## Sc2CuRu in P4/mmm
PBEsol results
bulk modulus: 128 GPa

## ZnMgGe in F-43m
HSE06 results
density of states within about 0.2 eV of the Fermi level: 0.147 states/eV per atom
shear modulus (Hill average): 28.30 GPa
Young's modulus (Hill average): 73.52 GPa
elastic constant C11: 85.74 GPa
elastic constant C12: 48.55 GPa
elastic constant C44: 37.51 GPa